Relaxed structures from a DFT study of these cases:
- a 2-atom Ag cluster on monolayer MoSe2
- a single Ag adatom on monolayer MoSe2
- a 3-atom Ag cluster on monolayer MoSe2
- a 4-atom Ag cluster on monolayer MoSe2
- a 5-atom Ag cluster on monolayer MoSe2
- a 6-atom Ag cluster on monolayer MoSe2

They can include metastable forms and reference structures, such as a clean host or a free molecule. Learned potentials proposed many of the starting structures, and made any amorphous part.

A slab (AgMo16Se32, net moment 1 μB), relaxed in r2SCAN+rVV10:
49
Lattice="13.2152 0 0 6.6076 11.4447 0 0 0 21.8" pbc="T T F"
Se 1.649 0.953 1.991
Se 4.955 0.953 1.989
Se 8.262 0.953 1.99
Se 11.564 0.962 2.006
Se 3.303 3.818 1.99
Se 6.609 3.818 1.99
Se 9.916 3.818 2.008
Se 13.21 3.817 2.008
Se 4.956 6.676 2.002
Se 8.266 6.672 2.006
Se 11.563 6.67 2.008
Se 14.861 6.673 2.006
Se 6.608 9.537 2.003
Se 9.909 9.536 1.991
Se 13.217 9.535 1.99
Se 16.519 9.537 2.002
Mo 3.303 -0.001 3.646
Mo 6.609 -0.001 3.645
Mo 1.661 2.856 3.644
Mo 4.956 2.862 3.645
Mo 8.25 2.856 3.644
Mo 11.563 8.594 3.644
Mo 0.002 0.003 3.658
Mo 9.909 0.003 3.657
Mo 11.563 2.864 3.673
Mo 3.302 5.719 3.658
Mo 6.609 5.719 3.657
Mo 9.914 5.721 3.673
Mo 13.213 5.721 3.673
Mo 4.956 8.584 3.66
Mo 8.263 8.584 3.658
Mo 14.863 8.584 3.657
Se 11.563 0.947 5.322
Se 1.659 0.953 5.31
Se 4.957 0.954 5.3
Se 8.251 0.951 5.31
Se 3.31 3.809 5.31
Se 6.601 3.809 5.31
Se 9.905 3.811 5.332
Se 13.222 3.812 5.332
Se 4.956 6.673 5.314
Se 8.254 6.679 5.322
Se 11.564 6.683 5.332
Se 14.873 6.679 5.322
Se 6.61 9.538 5.314
Se 9.914 9.544 5.31
Se 13.213 9.546 5.31
Se 16.516 9.539 5.314
Ag 11.566 4.768 7.388

A slab (AgMo16Se32, net moment 1 μB), relaxed in r2SCAN+rVV10:
49
Lattice="13.2152 0 0 6.6076 11.4447 0 0 0 21.8" pbc="T T F"
Se 1.655 0.955 2.006
Se 4.953 0.956 2.006
Se 8.261 0.955 1.992
Se 11.562 0.955 1.992
Se 3.304 3.812 2.006
Se 6.603 3.812 2.005
Se 9.911 3.815 2.002
Se 13.219 3.812 2.005
Se 4.958 6.676 1.992
Se 8.259 6.676 2.002
Se 11.564 6.676 2.002
Se 14.865 6.676 1.992
Se 6.609 9.535 1.992
Se 9.911 9.542 2.005
Se 13.214 9.536 1.992
Se 16.519 9.537 1.992
Mo 9.911 0.001 3.649
Mo 16.519 5.733 3.645
Mo 4.956 8.583 3.649
Mo 14.867 8.583 3.649
Mo 13.225 11.439 3.645
Mo 19.813 11.439 3.645
Mo 3.304 0.002 3.669
Mo 1.653 2.86 3.669
Mo 4.954 2.861 3.669
Mo 8.258 2.858 3.658
Mo 11.565 2.858 3.658
Mo 6.604 5.723 3.657
Mo 9.912 5.722 3.659
Mo 13.219 5.723 3.658
Mo 8.258 8.586 3.658
Mo 11.565 8.586 3.658
Se 8.264 0.949 5.311
Se 11.559 0.949 5.311
Se 1.647 0.951 5.327
Se 4.96 0.951 5.327
Se 3.304 3.82 5.327
Se 6.612 3.818 5.321
Se 9.911 3.813 5.313
Se 13.21 3.818 5.321
Se 4.954 6.682 5.311
Se 8.258 6.677 5.313
Se 11.565 6.677 5.313
Se 14.869 6.682 5.311
Se 6.601 9.536 5.311
Se 9.911 9.532 5.321
Se 13.222 9.536 5.311
Se 16.519 9.537 5.304
Ag 3.305 1.908 7.392

A slab (AgMo16Se32, net moment 1 μB), relaxed in PBEsol:
49
Lattice="13.0708 0 0 6.5354 11.3196 0 0 0 21.5617" pbc="T T F"
Se 8.17 0.945 1.946
Se 11.436 0.945 1.946
Se 4.903 6.603 1.946
Se 14.703 6.603 1.946
Se 6.536 9.431 1.946
Se 13.07 9.431 1.946
Se 16.339 9.433 1.946
Se 1.637 0.945 1.96
Se 4.899 0.945 1.96
Se 3.268 3.77 1.96
Se 6.531 3.771 1.958
Se 9.803 3.773 1.956
Se 13.075 3.771 1.958
Se 8.169 6.603 1.956
Se 11.437 6.603 1.956
Se 9.803 9.438 1.958
Mo 3.268 0.002 3.629
Mo 9.803 0.001 3.609
Mo 1.635 2.829 3.629
Mo 4.9 2.829 3.629
Mo 8.168 2.827 3.618
Mo 11.438 2.827 3.618
Mo 6.532 5.66 3.617
Mo 9.803 5.66 3.619
Mo 13.074 5.66 3.618
Mo 16.339 5.671 3.605
Mo 4.902 8.489 3.609
Mo 8.167 8.492 3.618
Mo 11.439 8.492 3.618
Mo 14.704 8.489 3.609
Mo 13.08 11.314 3.605
Mo 19.597 11.314 3.605
Se 1.629 0.941 5.293
Se 4.906 0.941 5.293
Se 8.174 0.939 5.277
Se 11.432 0.939 5.277
Se 3.268 3.778 5.293
Se 6.54 3.776 5.287
Se 9.803 3.771 5.28
Se 13.066 3.776 5.287
Se 4.9 6.609 5.277
Se 8.168 6.604 5.28
Se 11.439 6.604 5.28
Se 14.706 6.609 5.277
Se 6.529 9.431 5.277
Se 9.803 9.428 5.287
Se 13.077 9.431 5.277
Se 16.338 9.433 5.27
Ag 3.268 1.887 7.335

A slab (AgMo16Se32, net moment 1 μB), relaxed in rev-vdW-DF2:
49
Lattice="13.2148 0 0 6.6074 11.4444 0 0 0 21.7994" pbc="T T F"
Se 1.657 0.956 1.991
Se 4.951 0.956 1.991
Se 8.26 0.955 1.976
Se 11.562 0.955 1.976
Se 3.304 3.809 1.991
Se 6.602 3.812 1.99
Se 9.911 3.816 1.987
Se 13.221 3.811 1.99
Se 4.957 6.676 1.976
Se 8.26 6.675 1.987
Se 11.562 6.675 1.987
Se 14.865 6.676 1.976
Se 6.608 9.536 1.976
Se 9.911 9.544 1.99
Se 13.215 9.535 1.976
Se 16.518 9.537 1.976
Mo 9.911 0.001 3.648
Mo 16.518 5.731 3.644
Mo 4.956 8.583 3.648
Mo 14.866 8.583 3.649
Mo 13.222 11.44 3.644
Mo 19.815 11.44 3.645
Mo 3.304 0.003 3.672
Mo 1.655 2.859 3.672
Mo 4.953 2.859 3.671
Mo 8.258 2.858 3.657
Mo 11.564 2.858 3.656
Mo 6.604 5.723 3.657
Mo 9.911 5.722 3.66
Mo 13.218 5.723 3.656
Mo 8.257 8.586 3.656
Mo 11.565 8.586 3.656
Se 8.263 0.949 5.325
Se 11.559 0.95 5.325
Se 1.65 0.953 5.344
Se 4.958 0.953 5.344
Se 3.304 3.817 5.344
Se 6.613 3.818 5.336
Se 9.911 3.811 5.329
Se 13.209 3.818 5.336
Se 4.953 6.681 5.325
Se 8.256 6.678 5.329
Se 11.566 6.678 5.328
Se 14.869 6.68 5.326
Se 6.602 9.536 5.325
Se 9.911 9.53 5.335
Se 13.22 9.537 5.326
Se 16.519 9.537 5.319
Ag 3.304 1.908 7.501

A slab (Ag2Mo16Se32), relaxed in r2SCAN+rVV10:
50
Lattice="13.2152 0 0 6.6076 11.4447 0 0 0 21.8" pbc="T T F"
Se 11.561 0.949 1.982
Se 1.656 0.956 1.989
Se 4.959 0.957 1.998
Se 8.256 0.957 2.002
Se 3.308 3.816 1.998
Se 6.609 3.816 2.015
Se 9.906 3.821 1.996
Se 13.226 3.822 1.989
Se 4.957 6.671 2.002
Se 8.262 6.668 1.996
Se 11.555 6.671 2.026
Se 14.863 6.673 2.009
Se 6.603 9.537 1.982
Se 9.923 9.542 1.989
Se 13.21 9.535 2.009
Se 16.512 9.533 2
Mo 0 0 3.641
Mo 11.575 2.859 3.629
Mo 8.264 8.595 3.629
Mo 3.305 0.003 3.651
Mo 6.605 0.003 3.661
Mo 9.912 0.001 3.652
Mo 1.655 2.861 3.651
Mo 4.949 2.857 3.658
Mo 8.266 2.86 3.666
Mo 3.305 5.719 3.662
Mo 6.61 5.729 3.666
Mo 9.898 5.715 3.677
Mo 13.217 5.711 3.667
Mo 4.957 8.583 3.652
Mo 11.555 8.59 3.667
Mo 14.864 8.582 3.664
Se 8.264 0.948 5.32
Se 1.649 0.952 5.302
Se 4.949 0.952 5.317
Se 11.569 0.956 5.299
Se 3.299 3.81 5.317
Se 6.612 3.817 5.336
Se 9.929 3.791 5.312
Se 13.218 3.799 5.314
Se 4.953 6.683 5.32
Se 8.248 6.703 5.312
Se 11.56 6.674 5.344
Se 14.87 6.673 5.321
Se 6.612 9.541 5.299
Se 9.899 9.547 5.314
Se 13.214 9.541 5.321
Se 16.523 9.54 5.311
Ag 8.006 4.622 7.627
Ag 10.252 5.917 7.672

A slab (Ag2Mo16Se32), relaxed in r2SCAN+rVV10:
50
Lattice="13.2152 0 0 6.6076 11.4447 0 0 0 21.8" pbc="T T F"
Se 1.655 0.953 2.007
Se 4.952 0.955 1.996
Se 8.261 0.956 2
Se 11.564 0.953 2.004
Se 3.299 3.816 1.996
Se 6.611 3.815 1.993
Se 9.913 3.813 2
Se 13.217 3.816 2.006
Se 4.955 6.676 1.997
Se 8.259 6.673 1.993
Se 11.565 6.675 2.001
Se 14.867 6.676 2
Se 6.604 9.54 1.995
Se 9.91 9.539 1.997
Se 13.217 9.535 2.011
Se 16.519 9.536 1.999
Mo 4.956 2.866 3.646
Mo 8.255 8.581 3.645
Mo 6.604 0.012 3.656
Mo 1.655 2.861 3.662
Mo 8.259 2.862 3.657
Mo 11.563 2.861 3.659
Mo 3.304 5.721 3.656
Mo 6.608 5.722 3.652
Mo 9.911 5.722 3.655
Mo 13.216 5.725 3.662
Mo 4.957 8.584 3.655
Mo 11.551 8.581 3.658
Mo 14.88 8.577 3.659
Mo 6.609 11.442 3.659
Mo 9.916 11.442 3.664
Mo 16.517 11.443 3.659
Se 1.655 0.951 5.324
Se 4.955 0.965 5.317
Se 8.258 0.957 5.318
Se 11.564 0.952 5.315
Se 3.309 3.814 5.314
Se 6.606 3.817 5.311
Se 9.91 3.817 5.314
Se 13.215 3.814 5.317
Se 4.958 6.675 5.31
Se 8.258 6.677 5.31
Se 11.557 6.675 5.319
Se 14.873 6.671 5.318
Se 6.609 9.534 5.313
Se 9.9 9.532 5.317
Se 13.212 9.541 5.303
Se 16.527 9.537 5.317
Ag 12.067 10.2 7.572
Ag 10.355 11.184 9.176

A slab (Ag2Mo16Se32), relaxed in r2SCAN+rVV10:
50
Lattice="13.2152 0 0 6.6076 11.4447 0 0 0 21.8" pbc="T T F"
Se 1.654 0.952 2.001
Se 4.957 0.951 2
Se 8.255 0.952 2.012
Se 11.565 0.953 2
Se 3.305 3.813 1.999
Se 6.607 3.816 1.997
Se 9.911 3.817 2
Se 13.215 3.814 2.002
Se 4.954 6.675 1.996
Se 8.261 6.677 1.998
Se 11.562 6.679 2
Se 14.867 6.679 1.999
Se 6.608 9.537 1.999
Se 9.913 9.538 2.001
Se 13.213 9.54 2.001
Se 16.519 9.535 1.997
Mo 0 -0.001 3.657
Mo 3.304 0 3.658
Mo 1.653 2.86 3.657
Mo 4.957 2.861 3.655
Mo 8.257 2.874 3.657
Mo 11.561 2.859 3.658
Mo 3.304 5.722 3.654
Mo 6.606 5.723 3.653
Mo 9.911 5.723 3.657
Mo 13.214 5.723 3.656
Mo 4.955 8.581 3.654
Mo 8.259 8.583 3.654
Mo 11.563 8.583 3.658
Mo 14.867 8.585 3.656
Mo 13.204 11.438 3.665
Mo 16.528 11.436 3.656
Se 1.651 0.954 5.315
Se 4.949 0.958 5.322
Se 8.269 0.959 5.303
Se 11.568 0.952 5.315
Se 3.304 3.817 5.313
Se 6.605 3.822 5.316
Se 9.913 3.82 5.315
Se 13.216 3.816 5.312
Se 4.956 6.676 5.311
Se 8.257 6.678 5.312
Se 11.564 6.675 5.315
Se 14.868 6.675 5.313
Se 6.608 9.534 5.312
Se 9.908 9.536 5.317
Se 13.215 9.529 5.322
Se 16.523 9.533 5.316
Ag 7.187 0.328 7.598
Ag 12.095 10.774 9.206

A slab (Ag2Mo16Se32), relaxed in PBEsol:
50
Lattice="13.0708 0 0 6.5354 11.3196 0 0 0 21.5617" pbc="T T F"
Se 1.64 0.947 1.937
Se 11.433 0.941 1.932
Se 13.079 3.784 1.944
Se 6.531 9.431 1.932
Se 9.816 9.435 1.945
Se 4.907 0.949 1.951
Se 8.164 0.949 1.955
Se 3.275 3.775 1.951
Se 6.541 3.777 1.971
Se 9.797 3.784 1.956
Se 4.904 6.595 1.955
Se 8.175 6.593 1.956
Se 11.424 6.596 1.986
Se 14.697 6.599 1.964
Se 13.063 9.428 1.965
Se 16.33 9.428 1.951
Mo 0 0 3.593
Mo 3.269 0.004 3.606
Mo 6.533 0.002 3.62
Mo 9.803 0.001 3.607
Mo 1.638 2.829 3.606
Mo 4.897 2.827 3.619
Mo 8.177 2.827 3.628
Mo 11.449 2.826 3.59
Mo 13.071 5.648 3.632
Mo 3.268 5.657 3.62
Mo 6.537 5.668 3.628
Mo 9.788 5.651 3.648
Mo 4.903 8.489 3.607
Mo 8.172 8.502 3.59
Mo 11.427 8.496 3.632
Mo 14.702 8.488 3.624
Se 1.629 0.941 5.263
Se 4.894 0.941 5.281
Se 8.176 0.933 5.284
Se 11.445 0.941 5.262
Se 9.823 3.745 5.287
Se 3.262 3.768 5.281
Se 6.542 3.777 5.305
Se 13.077 3.752 5.28
Se 4.896 6.614 5.284
Se 8.155 6.634 5.287
Se 11.435 6.602 5.317
Se 14.709 6.601 5.287
Se 6.538 9.441 5.262
Se 9.788 9.448 5.28
Se 13.071 9.438 5.287
Se 16.345 9.437 5.273
Ag 7.937 4.582 7.543
Ag 10.172 5.872 7.602

A slab (Ag2Mo16Se32), relaxed in rev-vdW-DF2:
50
Lattice="13.2148 0 0 6.6074 11.4444 0 0 0 21.7994" pbc="T T F"
Se 11.559 0.95 1.966
Se 1.657 0.957 1.973
Se 4.96 0.957 1.984
Se 8.255 0.956 1.986
Se 3.308 3.817 1.984
Se 6.61 3.816 1.996
Se 9.907 3.823 1.983
Se 13.225 3.822 1.975
Se 4.955 6.671 1.986
Se 8.264 6.668 1.983
Se 11.552 6.67 2.01
Se 14.862 6.673 1.994
Se 6.602 9.536 1.966
Se 9.923 9.542 1.975
Se 13.21 9.535 1.994
Se 16.512 9.533 1.985
Mo 0 0 3.639
Mo 11.575 2.858 3.63
Mo 8.262 8.595 3.63
Mo 3.305 0.003 3.65
Mo 6.606 0.002 3.662
Mo 9.911 0.001 3.652
Mo 1.655 2.861 3.651
Mo 4.951 2.858 3.658
Mo 8.265 2.859 3.663
Mo 3.305 5.72 3.662
Mo 6.608 5.729 3.663
Mo 9.899 5.715 3.681
Mo 13.216 5.712 3.667
Mo 4.957 8.583 3.652
Mo 11.554 8.589 3.667
Mo 14.863 8.581 3.664
Se 8.264 0.949 5.335
Se 1.648 0.952 5.317
Se 4.95 0.953 5.332
Se 11.57 0.955 5.315
Se 3.301 3.81 5.332
Se 6.614 3.819 5.349
Se 9.928 3.788 5.325
Se 13.218 3.799 5.329
Se 4.954 6.683 5.335
Se 8.245 6.704 5.325
Se 14.868 6.673 5.336
Se 6.612 9.543 5.315
Se 9.899 9.547 5.329
Se 13.213 9.54 5.336
Se 16.523 9.539 5.326
Se 11.56 6.674 5.36
Ag 8.046 4.646 7.713
Ag 10.316 5.956 7.794

A slab (Ag2Mo16Se32), relaxed in PBEsol:
50
Lattice="13.0708 0 0 6.5354 11.3196 0 0 0 21.5617" pbc="T T F"
Se 6.535 3.773 1.948
Se 4.901 6.604 1.949
Se 8.171 6.603 1.948
Se 1.64 0.939 1.961
Se 4.897 0.94 1.956
Se 8.168 0.942 1.953
Se 11.438 0.943 1.956
Se 3.266 3.774 1.95
Se 9.804 3.774 1.953
Se 13.071 3.772 1.955
Se 11.435 6.604 1.953
Se 14.706 6.605 1.952
Se 6.535 9.434 1.95
Se 9.803 9.438 1.955
Se 13.07 9.434 1.964
Se 16.337 9.432 1.952
Mo 6.534 0.009 3.62
Mo 1.636 2.83 3.617
Mo 4.901 2.833 3.609
Mo 8.168 2.83 3.614
Mo 11.436 2.83 3.618
Mo 3.268 5.659 3.614
Mo 6.536 5.66 3.61
Mo 9.802 5.66 3.616
Mo 13.071 5.662 3.616
Mo 4.902 8.49 3.613
Mo 8.166 8.488 3.61
Mo 11.428 8.487 3.619
Mo 14.714 8.484 3.619
Mo 6.536 11.317 3.618
Mo 9.807 11.317 3.631
Mo 16.336 11.318 3.617
Se 1.631 0.946 5.287
Se 4.904 0.949 5.292
Se 8.171 0.949 5.283
Se 11.437 0.943 5.28
Se 3.27 3.775 5.279
Se 6.535 3.776 5.276
Se 9.8 3.773 5.279
Se 13.072 3.774 5.279
Se 4.904 6.602 5.275
Se 8.165 6.602 5.277
Se 11.435 6.6 5.283
Se 14.709 6.597 5.281
Se 6.535 9.43 5.279
Se 9.8 9.428 5.292
Se 13.064 9.436 5.274
Se 16.346 9.432 5.281
Ag 11.805 10.163 7.449
Ag 10.773 10.761 9.687

A slab (Ag2Mo16Se32), relaxed in rev-vdW-DF2:
50
Lattice="13.2148 0 0 6.6074 11.4444 0 0 0 21.7994" pbc="T T F"
Se 1.659 0.948 1.994
Se 4.953 0.948 1.986
Se 8.256 0.951 1.987
Se 11.564 0.954 1.99
Se 3.3 3.816 1.978
Se 6.61 3.814 1.976
Se 9.914 3.815 1.986
Se 13.214 3.813 1.988
Se 4.955 6.677 1.978
Se 8.263 6.674 1.977
Se 11.561 6.678 1.986
Se 14.867 6.675 1.98
Se 6.605 9.541 1.979
Se 9.913 9.543 1.985
Se 13.212 9.54 1.998
Se 16.519 9.539 1.981
Mo 4.955 2.866 3.644
Mo 6.608 5.722 3.647
Mo 8.255 8.581 3.644
Mo 6.605 0.011 3.666
Mo 1.655 2.861 3.658
Mo 8.258 2.861 3.654
Mo 11.563 2.861 3.661
Mo 3.304 5.722 3.652
Mo 9.91 5.723 3.658
Mo 13.216 5.725 3.656
Mo 4.956 8.584 3.652
Mo 11.552 8.58 3.663
Mo 14.879 8.576 3.654
Mo 6.609 11.442 3.66
Mo 9.916 11.442 3.674
Mo 16.517 11.442 3.66
Se 1.649 0.956 5.341
Se 4.957 0.97 5.336
Se 8.263 0.961 5.336
Se 11.563 0.952 5.332
Se 3.307 3.817 5.327
Se 6.605 3.818 5.323
Se 9.907 3.815 5.33
Se 13.217 3.817 5.33
Se 4.958 6.674 5.322
Se 8.254 6.676 5.324
Se 11.561 6.671 5.335
Se 14.872 6.671 5.33
Se 6.608 9.531 5.328
Se 9.899 9.527 5.335
Se 13.215 9.535 5.322
Se 16.525 9.533 5.331
Ag 12.067 10.198 7.611
Ag 10.397 11.159 9.303

A slab (Ag3Mo16Se32, net moment 1 μB), relaxed in r2SCAN+rVV10:
51
Lattice="13.2152 0 0 6.6076 11.4447 0 0 0 21.8" pbc="T T F"
Se 1.654 0.954 1.994
Se 4.96 0.952 2.002
Se 8.264 0.956 2.012
Se 11.557 0.954 1.999
Se 3.304 3.803 1.985
Se 6.614 3.819 2.005
Se 9.911 3.814 2.005
Se 13.211 3.813 1.995
Se 4.962 6.679 2.001
Se 8.265 6.665 1.995
Se 11.561 6.676 1.999
Se 14.856 6.684 1.988
Se 6.604 9.545 2.004
Se 9.913 9.537 2.001
Se 13.217 9.54 2.002
Se 16.525 9.539 2.005
Mo 1.651 2.861 3.649
Mo 16.499 5.709 3.629
Mo 8.254 8.569 3.641
Mo 3.302 0.005 3.657
Mo 6.609 -0.001 3.663
Mo 13.211 0.019 3.655
Mo 4.955 2.863 3.655
Mo 8.261 2.866 3.667
Mo 11.562 2.857 3.656
Mo 6.62 5.721 3.662
Mo 9.917 5.716 3.66
Mo 13.213 5.721 3.652
Mo 11.567 8.581 3.658
Mo 14.869 8.584 3.657
Mo 18.168 8.593 3.666
Mo 16.524 11.442 3.668
Se 1.656 0.963 5.312
Se 4.956 0.957 5.315
Se 8.259 0.953 5.322
Se 11.565 0.956 5.327
Se 3.299 3.816 5.306
Se 6.606 3.82 5.328
Se 9.918 3.812 5.325
Se 13.216 3.814 5.307
Se 4.917 6.651 5.288
Se 8.272 6.671 5.327
Se 11.572 6.676 5.315
Se 14.867 6.671 5.307
Se 9.906 9.534 5.302
Se 13.218 9.536 5.318
Se 16.523 9.536 5.335
Se 6.612 9.564 5.314
Ag 7.307 6.697 7.79
Ag 5.843 9.037 7.794
Ag 4.701 6.706 8.191

A slab (Ag3Mo16Se32, net moment 1 μB), relaxed in r2SCAN+rVV10:
51
Lattice="13.2152 0 0 6.6076 11.4447 0 0 0 21.8" pbc="T T F"
Se 1.641 0.965 1.985
Se 4.953 0.961 1.989
Se 8.263 0.958 2
Se 11.571 0.958 2.006
Se 3.293 3.814 2.005
Se 6.607 3.813 1.993
Se 9.918 3.817 2.006
Se 13.22 3.816 2.015
Se 4.952 6.67 1.994
Se 8.265 6.68 2.002
Se 11.565 6.66 1.99
Se 14.863 6.667 2.002
Se 6.614 9.543 2.005
Se 9.909 9.54 2.004
Se 13.223 9.536 1.981
Se 16.516 9.539 1.986
Mo 3.283 0.031 3.639
Mo 6.605 5.717 3.647
Mo 11.586 8.561 3.632
Mo 14.868 8.583 3.649
Mo 18.157 8.581 3.639
Mo 13.211 11.44 3.647
Mo 0.017 0.012 3.664
Mo 1.654 2.851 3.669
Mo 4.954 2.864 3.654
Mo 8.258 2.867 3.657
Mo 11.567 2.864 3.667
Mo 3.302 5.722 3.662
Mo 9.919 5.727 3.664
Mo 13.211 5.727 3.667
Mo 8.256 8.577 3.674
Mo 16.522 11.44 3.655
Se 4.952 0.955 5.303
Se 8.256 0.951 5.304
Se 11.563 0.953 5.32
Se 3.308 3.816 5.321
Se 6.603 3.814 5.314
Se 9.911 3.813 5.323
Se 13.218 3.817 5.326
Se 4.96 6.681 5.318
Se 8.251 6.658 5.319
Se 11.552 6.694 5.343
Se 14.869 6.682 5.317
Se 6.58 9.536 5.311
Se 9.944 9.549 5.293
Se 13.217 9.534 5.303
Se 16.514 9.533 5.309
Se 1.658 0.929 5.363
Ag 8.41 10.441 7.629
Ag 9.82 8.056 7.707
Ag 7.178 8.068 7.785

A slab (Ag3Mo16Se32, net moment 1 μB), relaxed in r2SCAN+rVV10:
51
Lattice="13.2152 0 0 6.6076 11.4447 0 0 0 21.8" pbc="T T F"
Se 1.651 0.94 1.993
Se 4.955 0.947 1.998
Se 8.26 0.942 1.992
Se 11.564 0.958 2.004
Se 3.312 3.817 1.979
Se 6.603 3.818 1.981
Se 9.916 3.82 2.009
Se 13.211 3.82 2.007
Se 4.957 6.683 2
Se 8.267 6.68 2.003
Se 11.561 6.688 1.981
Se 14.86 6.681 1.999
Se 6.611 9.539 2.005
Se 9.919 9.535 2.01
Se 13.207 9.535 2.007
Se 16.518 9.539 2.001
Mo 1.677 2.847 3.631
Mo 4.957 2.862 3.645
Mo 8.237 2.852 3.634
Mo 3.303 5.716 3.65
Mo 3.303 0.003 3.66
Mo 6.607 0.001 3.659
Mo 9.912 0 3.658
Mo 13.215 0.003 3.663
Mo 11.563 2.849 3.675
Mo 6.609 5.716 3.652
Mo 9.936 5.744 3.657
Mo 13.188 5.747 3.652
Mo 8.263 8.586 3.663
Mo 11.564 8.572 3.667
Mo 14.864 8.588 3.66
Mo 18.17 8.589 3.661
Se 11.559 0.943 5.332
Se 1.65 0.966 5.324
Se 4.956 0.96 5.312
Se 8.261 0.962 5.32
Se 3.31 3.811 5.304
Se 6.602 3.811 5.306
Se 9.876 3.811 5.302
Se 13.253 3.811 5.295
Se 4.955 6.673 5.307
Se 8.262 6.674 5.314
Se 14.864 6.675 5.309
Se 6.609 9.536 5.322
Se 9.912 9.541 5.323
Se 13.217 9.542 5.322
Se 16.516 9.536 5.32
Se 11.564 6.656 5.37
Ag 11.586 5.005 7.631
Ag 10.372 2.579 7.778
Ag 12.987 2.67 7.853

A slab (Ag3Mo16Se32, net moment 1 μB), relaxed in r2SCAN+rVV10:
51
Lattice="13.2152 0 0 6.6076 11.4447 0 0 0 21.8" pbc="T T F"
Se 1.651 0.951 1.993
Se 4.957 0.953 1.998
Se 8.262 0.955 2.005
Se 11.561 0.954 1.998
Se 3.302 3.814 1.997
Se 6.622 3.806 1.983
Se 9.91 3.81 2.004
Se 13.212 3.819 2
Se 4.957 6.681 1.997
Se 8.258 6.673 1.999
Se 11.564 6.673 2.003
Se 14.863 6.68 1.996
Se 6.608 9.54 1.994
Se 9.916 9.534 1.998
Se 13.218 9.539 2.007
Se 16.512 9.539 1.999
Mo 4.976 2.868 3.643
Mo 6.607 5.698 3.642
Mo 0.001 0 3.654
Mo 6.609 0.004 3.661
Mo 9.914 -0.001 3.659
Mo 8.261 2.858 3.666
Mo 11.564 2.859 3.658
Mo 14.857 2.851 3.651
Mo 9.91 5.719 3.659
Mo 13.216 5.723 3.661
Mo 16.509 5.734 3.651
Mo 8.259 8.589 3.654
Mo 11.565 8.581 3.661
Mo 14.87 8.583 3.665
Mo 18.171 8.6 3.653
Mo 9.907 11.442 3.655
Se 1.65 0.949 5.312
Se 8.264 0.949 5.321
Se 4.953 0.964 5.31
Se 11.567 0.952 5.316
Se 3.295 3.804 5.307
Se 6.599 3.815 5.325
Se 9.918 3.815 5.318
Se 13.214 3.81 5.316
Se 4.958 6.694 5.312
Se 8.251 6.673 5.304
Se 11.557 6.676 5.321
Se 14.872 6.679 5.337
Se 6.611 9.542 5.312
Se 9.912 9.536 5.315
Se 13.211 9.542 5.32
Se 16.523 9.539 5.323
Ag 16.387 6.031 7.498
Ag 5.352 4.314 7.601
Ag 4.115 5.096 9.771

A slab (Ag3Mo16Se32, net moment 1 μB), relaxed in r2SCAN+rVV10:
51
Lattice="13.2152 0 0 6.6076 11.4447 0 0 0 21.8" pbc="T T F"
Se 1.664 0.946 1.978
Se 4.955 0.949 2.003
Se 11.565 0.95 2
Se 8.257 0.958 1.999
Se 3.303 3.811 2
Se 6.606 3.812 2.003
Se 9.906 3.818 1.999
Se 13.22 3.816 2
Se 4.96 6.674 2
Se 8.261 6.679 2.004
Se 11.558 6.677 1.998
Se 14.869 6.679 1.993
Se 6.61 9.54 2
Se 9.915 9.54 2.004
Se 13.215 9.537 1.998
Se 16.517 9.535 1.993
Mo 0.026 0.01 3.648
Mo 1.654 2.831 3.647
Mo 3.302 0.002 3.662
Mo 4.954 2.857 3.659
Mo 8.256 2.86 3.662
Mo 11.554 2.867 3.652
Mo 6.611 5.72 3.66
Mo 9.913 5.726 3.663
Mo 13.217 5.739 3.651
Mo 16.516 5.727 3.655
Mo 8.261 8.588 3.66
Mo 11.567 8.581 3.658
Mo 14.868 8.583 3.654
Mo 18.166 8.584 3.655
Mo 13.218 11.442 3.658
Mo 16.508 11.434 3.651
Se 8.26 0.949 5.317
Se 11.557 0.943 5.31
Se 1.641 0.959 5.339
Se 4.961 0.952 5.318
Se 3.296 3.811 5.308
Se 6.599 3.814 5.321
Se 9.908 3.818 5.323
Se 13.221 3.827 5.311
Se 4.956 6.676 5.313
Se 8.255 6.684 5.32
Se 11.568 6.678 5.32
Se 14.869 6.681 5.313
Se 6.606 9.546 5.31
Se 9.916 9.533 5.318
Se 13.219 9.535 5.315
Se 16.516 9.533 5.314
Ag 11.225 3.126 7.525
Ag 13.573 1.659 7.568
Ag 12.361 2.411 9.776

A slab (Ag3Mo16Se32, net moment 0.8 μB), relaxed in PBEsol:
51
Lattice="13.0708 0 0 6.5354 11.3196 0 0 0 21.5617" pbc="T T F"
Se 1.631 0.928 1.945
Se 8.171 0.929 1.944
Se 3.273 3.776 1.929
Se 6.531 3.776 1.931
Se 11.436 6.61 1.939
Se 4.901 0.934 1.95
Se 11.437 0.951 1.96
Se 9.812 3.777 1.969
Se 13.062 3.777 1.965
Se 4.903 6.611 1.951
Se 8.18 6.609 1.955
Se 14.694 6.609 1.951
Se 6.54 9.438 1.958
Se 9.814 9.43 1.966
Se 13.059 9.429 1.965
Se 16.335 9.436 1.955
Mo 3.267 0.003 3.62
Mo 6.535 0.003 3.619
Mo 9.804 0.003 3.62
Mo 13.069 0.004 3.624
Mo 1.657 2.818 3.59
Mo 4.902 2.832 3.599
Mo 8.147 2.817 3.593
Mo 11.438 2.818 3.644
Mo 3.265 5.655 3.604
Mo 6.538 5.654 3.606
Mo 9.827 5.68 3.619
Mo 13.048 5.68 3.615
Mo 8.173 8.494 3.622
Mo 11.437 8.473 3.631
Mo 14.702 8.493 3.62
Mo 17.973 8.497 3.617
Se 11.432 0.931 5.306
Se 1.63 0.959 5.292
Se 4.902 0.953 5.275
Se 8.173 0.955 5.29
Se 3.275 3.771 5.265
Se 6.527 3.77 5.266
Se 9.762 3.768 5.275
Se 13.114 3.77 5.269
Se 4.901 6.6 5.266
Se 8.168 6.602 5.277
Se 11.438 6.576 5.337
Se 14.705 6.602 5.274
Se 6.537 9.432 5.286
Se 9.804 9.439 5.288
Se 13.071 9.438 5.286
Se 16.336 9.432 5.284
Ag 11.452 4.924 7.564
Ag 10.224 2.504 7.672
Ag 12.831 2.591 7.754
